First-principles data

1. Pca2₁ Hf0.5Zr0.5O2 with 6.25% Ge on the cation sites, (111) film at -1% biaxial strain, one quasi-random Hf15Zr15Ge2O64 cell: DFT-LDA (remark: not checked against measurements) lattice constant a 5.197 Å, lattice constant b 4.952 Å, lattice constant c 4.981 Å
2. the gas-phase ion-pair formation e⁻ + TeO(OH) → TeO⁺ + OH⁻ + e⁻: ωB97M-V//ωB97X-D3(BJ) (remark: not checked against measurements) thermochemical threshold energy at 0 K 10.36 eV
3. gas-phase reaction BH2(OiPr) → BH2 + OiPr: r2SCAN-D4//PBE0-D3(BJ) (remark: not checked against measurements) bond dissociation enthalpy at 298 K 563.1 kJ/mol
4. Al3Sc (Pm-3m), Ta migration by the vacancy mechanism, on Al's site, paired with a vacancy of Al: optB86b-vdW on r2SCAN geometries (remark: not checked against measurements) solute-vacancy binding energy (positive if they attract) 0.08 eV
5. S substituting for Si at the coincidence interface of tetragonal MoSi2(110) with Ta-terminated WC-type TaN(0001), one solute atom per 0.71 nm², matched at 4:9 surface cells, rotated by 0.1°, TaN strained by 2.8% and 2.5%: r2SCAN meta-GGA (remark: this method missed its lab check; an idealized interface, with no sites tried inside the TaN; the host has moments that may be an artifact; the conductor would break within itself first) Rice-Wang change in the work of separation per solute atom (negative if embrittling) (solute on the MoSi2 fracture surface) -1.66 eV, change in the work of separation per area (solute on the MoSi2 fracture surface) -0.38 J/m²
6. reaction Rh(CH2CHCHCH2)Cp(g) + 19 O3(g) → Rh(s) + 9 CO2(g) + 9/2 H2(g) + 19 O2(g) + H2O(g): ωB97M(2) with measured sublimation enthalpies (remark: the same calculation in ωB97M-V missed its lab check) reaction enthalpy at 298 K -76.08 eV
7. the aqueous equilibrium [Ti(OH)4(H2O)2] + C9H7NO ⇌ [Ti(C9H6NO)(OH)3(H2O)] + 2 H2O, ligand, in any protonation state: 8-hydroxyquinolinate: PBE0-D3(BJ)/SMD//B3LYP-D4 with no outer waters (remark: not checked against measurements, and ωB97M-V/SMD's mean absolute error on binding constants is 8.1 log units) log10 of the equilibrium constant at 25 °C 9.9
8. MgO (magnesia) (Fm-3m, cubic), bismuth incorporated on the magnesium sublattice, charge +1, no free-carrier scattering, 1e20 defects/cm³: HSE06 (partly with r2SCAN force constants) + T-matrix and Boltzmann transport (remark: the same calculation in r2SCAN missed its lab check on dopants that give free carriers; the defect's scattering is probably a little low) lattice thermal conductivity at 200 K 42.8 W/(m K), lattice thermal conductivity at 400 K 26.4 W/(m K), lattice thermal conductivity at 600 K 18.4 W/(m K)